r2SCAN+rVV10 gives monolayer MoS₂ stacked on monolayer BiBrTe an interface binding energy of 14.2 meV/Å², a separation between the two sheets of 3.52 Å and an interfacial dipole of 0.0758 eV.
r2SCAN+rVV10 gives monolayer CdBr₂ stacked on monolayer arsenene an interface binding energy of 10.1 meV/Å², a separation between the two sheets of 3.62 Å and an interfacial dipole of -0.0670 eV.
r2SCAN+rVV10 gives monolayer CaFI stacked on monolayer MoSSe an interface binding energy of 12.7 meV/Å², a separation between the two sheets of 3.71 Å and an interfacial dipole of -0.0833 eV.
r2SCAN+rVV10 gives monolayer YOI stacked on monolayer HfS₂ an interface binding energy of 12.0 meV/Å², a separation between the two sheets of 3.57 Å and an interfacial dipole of -0.0876 eV.
r2SCAN+rVV10 gives MgAl2S4 on MoSe2 an interface binding energy of 14.3 meV/Å², a separation between the two sheets of 3.68 Å and an interfacial dipole of -0.0774 eV.
r2SCAN+rVV10 predicts that monolayer PbI₂ stacked on monolayer GeH has an interface binding energy of 6.59 meV/Å², a separation between the two sheets of 2.86 Å and an interfacial dipole of -0.0324 eV.
r2SCAN+rVV10 gives monolayer HfSe₃ stacked on monolayer MoSi₂N₄ an interface binding energy of 18.4 meV/Å², a separation between the two sheets of 3.41 Å and an interfacial dipole of 0.0768 eV.
r2SCAN+rVV10 predicts that monolayer BN stacked on monolayer CdPSe₃ has an interface binding energy of 14.5 meV/Å², a separation between the two sheets of 3.52 Å and an interfacial dipole of -0.133 eV.